DFT results

DD-r²SCAN gives a Hf vacancy defect (VHf) in monoclinic HfO2 (net magnetization 1 μB (q = -1), 0 μB (q = -2), metastable geometry for q = -2) (remark: one charge is never the lowest (negative U); one vibration describes it poorly; the host also self-traps holes; from an extrapolated curve; such barriers missed their lab check, and real ones can be far lower) a classical capture barrier from the configuration-coordinate curves (hole capture at charge -2) of 0.29 eV. DFT-HSE06 gives a S-on-N substitution (SN) in beta-Si3N4 (N sublattice position coordinated by 3 Si atoms, mean separation 1.73 Å, total spin magnetization 0 μB (charge state +1), 1 μB (charge state 0)) (remark: one charge is never the lowest (negative U); one vibration describes it poorly; from an extrapolated curve; such barriers missed their lab check, and real ones can be far lower) a classical capture barrier from the configuration-coordinate curves (electron capture at charge +1) of 0.07 eV, a Marcus capture barrier (electron capture at charge +1) of 0.07 eV and a Marcus capture barrier (hole capture at charge 0) of 0.31 eV.